Computed values

H2(a) + O(a) → OH(a) + H(a) on Mo(111) was studied in r2SCAN+rVV10//rev-vdW-DF2 (remark: the same calculation in rev-vdW-DF2 missed its lab check), where its E_a relative to separately adsorbed reactants equals 0.49 eV.

Within ωB97M-V//ωB97X-D3(BJ), gaseous CF3CH2 (name: 2,2,2-trifluoroethyl radical) is found to have an electron affinity E(optimized neutral) − E(optimized anion) of 1.49 eV.

zb-ZnO:Cd with Cd on 50% of cation sites (zero external stress, random alloy modelled by one Zn24Cd24O48 SQS) was studied in r2SCAN+rVV10, where its average AIM (Bader) charge of Zn equals 1.28 e, its average AIM (Bader) charge of Cd equals 1.20 e and its average AIM (Bader) charge of O equals -1.24 e.

Within RPBE on r2SCAN+rVV10 geometries, a shorted Hf0.5Zr0.5O2-based FeCAP (Pca21 phase, (111) orientation) with Rh(111) electrodes (6 cation planes thick, ordered alloy, fcc Rh strained to fit the film, abrupt single-domain model, polarization counted from cubic fluorite, polarized from bottom to top, with one O vacancy just under cation plane 2 from the bottom (by its place in the cubic fluorite), on a site that is threefold in the bulk, one per 45 Å², neutral cell) (remark: not checked against measurements; the defect is spread over several sites) is found to have a defect formation energy of the vacancy (chemical potential from O2 at 0 K, no correction applied) of 3.73 eV.

Si on Ga's site in alpha-Ga2O3 (R-3c) (charge +1, no free-carrier scattering, 1e20 defects/cm³, 300 K, relaxation-time approximation) was studied in PBEsol (partly with r2SCAN force constants) + T-matrix and Boltzmann transport (remark: the same calculation in r2SCAN missed its lab check on dopants that give free carriers; the defect's scattering is probably a little low), where its cut-off frequency below which phonon modes account for 50% of the lattice heat conduction equals 2.4 THz and its phonon mean free path (MFP) at which cumulative κ reaches 50% of the total equals 65 nm.

Within rev-vdW-DF2//r2SCAN+rVV10, the reaction Si2H6(g) → Si2H5* + H* (dissociative adsorption) at the two atoms of one dimer (bare Si and bare Si) on adsorbate-free Si0.5Ge0.5(001)-(2×1) with its in-plane lattice constrained to that of Si (−2.0%) (slab model with a 2.36 nm² lateral cell) (remark: not checked against measurements; one random arrangement of the alloy) is found to have a precursor-state adsorption energy before reaction (negative = bound) of -0.51 eV and an energy of the product relative to the separated reactants of -2.23 eV.

the gas-phase reaction Se(NEtMe)2 → Se(NHMe)(NEtMe) + C2H4 was studied in transition-state theory on PBE0-D3(BJ) (remark: not checked against measurements), where its log10 of the first-order rate coefficient at the high-pressure limit, in s⁻¹, at 200 °C equals -15.8, its log10 of the first-order rate coefficient at the high-pressure limit, in s⁻¹, at 300 °C equals -10.7 and its log10 of the first-order rate coefficient at the high-pressure limit, in s⁻¹, at 400 °C equals -7.1.

Within scalar-relativistic Hartree-Fock, a two-atom system of uncharged Zn and Pb in free space (ΔE = E_pair − ΣE_atom, lowest electronic state identified) (remark: not checked against measurements) is found to have an E_int at R = 0.8 Å of 532.5 eV, an E_int at R = 0.9 Å of 333.2 eV and an E_int at R = 1 Å of 212.3 eV.

a two-atom system of uncharged Li and Ga in free space (for the lowest-energy unrestricted determinant found) was studied in scalar-relativistic r2SCAN, where its expectation value of the total spin-squared operator S² at r = 0.7 Å equals 2.02, its expectation value of the total spin-squared operator S² at r = 0.8 Å equals 2.02, its expectation value of the total spin-squared operator S² at r = 0.9 Å equals 2.02, its expectation value of the total spin-squared operator S² at r = 1 Å equals 2.02, its expectation value of the total spin-squared operator S² at r = 1.1 Å equals 2.02 and its expectation value of the total spin-squared operator S² at r = 1.2 Å equals 2.02.

Within B2GP-PLYP-D3(BJ)//ωB97X-D3(BJ), the gas-phase dissociative ionization e⁻ + dmae → CH2NMe2⁺ + HCHO + 2 e⁻ (parent molecule: 2-dimethylaminoethoxyl radical) (remark: not checked against measurements) is found to have an E_th (thermochemical, 0 K) of 5.50 eV.

Within ωB97M-V/SMD//B3LYP-D4 with no outer waters, [Ta(C4H3O6)(OH)3]⁻ in aqueous solution (distorted octahedral, singlet, ligand bound by 1 alcohol O and 2 carboxyl O, protonated at alcohol O; ligand, in any protonation state: L-tartrate) is found to have a Wiberg bond order from Ta to the ligand's alcohol O of 0.77, a lowest Ta–O(carboxyl) Wiberg bond index of 0.41, a largest Wiberg index of the Ta–O bonds to carboxyl donor atoms of 0.45, a smallest Ta–O(hydroxide) Wiberg bond index (WBI) of 0.91 and a greatest Wiberg bond index from Ta to a hydroxido ligand of 0.94.

An In atom (bonded to 6 O; 3.07 Å from the defect) at interstitial H (charge -1; as a hydroxyl; nearest metals In at 2.4 Å, In at 2.6 Å, In at 2.7 Å, In at 2.8 Å and Ga at 3.1 Å) in amorphous ternary oxide containing indium and gallium in a mole ratio of 2 to 1 was studied in HSE06 on r2SCAN geometries (remark: such values missed their lab check, which had only other elements; a learned potential made the glass; metals trap two of the electrons, and in HSE06 such forms are almost never as stable as charge +1), where its ¹¹⁵In NQCC (C_Q) equals -212 MHz.

Within HSE06 + Boltzmann transport with a constant mean free path, Zr5InPb3 (P63/mcm, No. 193) (r2SCAN-optimized geometry) (remark: the same calculation in r2SCAN missed its lab check; so anisotropic that a polycrystal's value can lie far from the mean) is found to have an apparent carrier concentration from the magnitude of the mean Hall coefficient at 295 K of 1.41 ×10²² cm⁻³ and a μ_H/λ at 295 K (mean free path λ in nm) of 1.74 cm2/V·s.

A C atom (bonded to 3 C and As) of gaseous (tert-butyl)arsine (AsH2(tBu)) (one molecule in free space) was studied in PBEsol ΔSCF on r2SCAN+rVV10 geometries (remark: its lab check passed, but lacked some of these elements), where its binding energy E_b of the carbon 1s level with respect to the vacuum level on a scale anchored to one measured peak equals 290.78 eV and its C 1s binding energy shift relative to C bonded to 4 H in gas-phase CH4 equals -0.06 eV.

gaseous MoCl2(NCMe)2 (name: bis(acetonitrile)dichloromolybdenum) was studied in ωB97M-V//ωB97X-D3(BJ) (remark: a ground state's spin is unsure; the ion is at best metastable), where its proportion of Mo 4d character in the extra electron's orbital in the optimised anion structure equals 69 %, its proportion of C 2p character in the extra electron's orbital in the optimised anion structure equals 22 %, its proportion of N 2p character in the extra electron's orbital in the optimised anion structure equals 4 % and its rms radius of the added electron's orbital at the anion equilibrium geometry equals 2.3 Å.

An O atom (neighbours Zn at 2.02 Å (which has 4 O), Zn at 2.05 Å (4 O), Zn at 2.11 Å (4 O), In at 2.13 Å (5 O); 2.62 Å from the defect) at an O vacancy (charge 0; the missing O was bonded to 2 In, 1 Ga and 1 Zn; nearest metals In at 1.7 Å, Zn at 1.9 Å, In at 2.5 Å, Ga at 2.6 Å and Zn at 3.5 Å) in amorphous In-Ga-Zn-O (In:Ga:Zn = 4:2:3) (broadening width 1 eV, energies corrected to reproduce the experimental peak in ZnO) was studied in r2SCAN with half a core hole (remark: such values missed their lab check; a learned potential made the glass; it may ionize in a larger cell), where its O K-edge absorption threshold (taken at a cross-section of 0.25 Mb) equals 530.79 eV, its centroid energy of the O K-edge absorption spectrum between 528 and 548 eV equals 538.36 eV, its energy position of peak 1 of 2 in the O K-edge X-ray absorption near-edge structure equals 534.6 eV and its O K-edge XAS peak position (peak 2 of 2) equals 538.4 eV.

Within r2SCAN+rVV10, the etch step (*O)2SiF2 + CH3F(g) → (*O)SiF3 + *OCH3 (CH3F breaking the Si-O back bond) on amorphous SiO2 surface with 4.1 fluorine atoms per square nanometer (attack on the 1.61 Å bond of the Si with pre-reaction bonds to F (1.56, 1.58 Å) and O (1.60, 1.61 Å), in a cell of 1.45 nm²) (remark: one patch of a glass that a learned potential made; one site of one small amorphous model; the surface is metastable, as it has a lower form) is found to have a ZPE correction to the activation energy from the adsorbed state of -0.03 eV, a change in zero-point energy from the separated reactants to the transition state of -0.01 eV, a ΔZPE_ads (before reaction) of 0.03 eV and a zero-point energy difference, product minus isolated reactants of 0.07 eV.

Within r2SCAN+rVV10, an Au(W) center in 2H-tungsten(IV) selenide (remark: this charge state isn't settled) is found to have a QTAIM charge of the Au atom with the defect in the -1 charge state of 0.05 e and a QTAIM charge of the Au atom with the defect in the -2 charge state of 0.04 e.

Within RPBE ΔSCF on r2SCAN+rVV10 geometries, an O atom (in CO; bonded to C) of reacted COS (split into CO (on Co) and S (on Co and Si)) on bare CoSi2(111), ending in a Si-Co-Si trilayer (coverage 0.91 per nm²) (remark: not checked against measurements; other products may be lower) is found to have an O 1s binding energy shift relative to O bonded to C in gas-phase COS (work function of the adsorbate-free surface added) of -3.27 eV.

the first intermediate in the aqueous cleavage of the Si-N bond of Si(NHSiH3)(NH2)2-NHSiH3 (a cluster model of silicon nitride) by water (3 further explicit waters, in pure water, associative path; at this point: adduct) was studied in B3LYP-D4/C-PCM, where its silicon–nitrogen separation along the bond to the leaving group equals 1.761 Å, its new Si–O bond length equals 1.727 Å and its angle θ between the newly formed bond and the bond to the leaving group (LG) equals 91 °.

Within r2SCAN + Boltzmann transport with electron-phonon scattering, BaHg (Pm-3m, No. 221) (remark: this method missed its lab check on Hall coefficients for a constant mean free path) is found to have a low-field Hall coefficient R_0 at T = 295 K of 0.235 ×10⁻¹⁰ m³/C and a 295 K carrier Hall mobility (phonon scattering only) of 1.0 cm2/V·s.

Within ωB97M-V//ωB97X-D3(BJ), gaseous RuCpH(CO) (name: carbonyl(cyclopentadienyl)hydridoruthenium) is found to have a proportion of Ru 4d character in the extra electron's orbital in the optimised anion structure of 54 %, a proportion of C 2p character in the extra electron's orbital in the optimised anion structure of 30 %, a proportion of Ru 5s character in the extra electron's orbital in the optimised anion structure of 8 % and an rms radius of the added electron's orbital at the anion equilibrium geometry of 1.8 Å.

An In atom (neighbours O at 2.10, 2.14, 2.19, 2.23, 2.28 and 2.41 Å; H at 2.05 Å; nearest metal Ga at 3.13 Å; 2.05 Å from the defect) at an O vacancy holding two H (charge +1; as two H on metals; the missing O was bonded to 1 In and 2 Ga; nearest metals Ga at 1.8 Å, In at 2.4 Å, In at 3.1 Å, Ga at 3.3 Å and Ga at 3.4 Å) in amorphous In-Ga oxide (In:Ga = 1:2) was studied in HSE06 on r2SCAN geometries (remark: a learned potential made the glass; this form is never the stable one in HSE06), where its l = 0 component of the spin population in the atom's PAW augmentation sphere equals -0.004 electrons, its p-projected spin density integrated over the atomic PAW sphere equals 0.000 electrons and its d-orbital spin population in the atom's PAW sphere equals 0.007 electrons.

Within r2SCAN+rVV10//rev-vdW-DF2, CHC(O)CHO adsorbed on Cu(111) (remark: the same calculation in rev-vdW-DF2 missed its lab check) is found to have a formation energy (gas-phase references: CH4, H2O, H2) of 5.81 eV.